Calculated properties

r2SCAN+U run on Ba4Mn3O12Sc (space group R-3m) finished: total magnetic moment per atom = 0.00 μB/atom
r2SCAN run on IrNbTi4 (space group C2/m) finished: total magnetic moment per atom = 0.00 μB/atom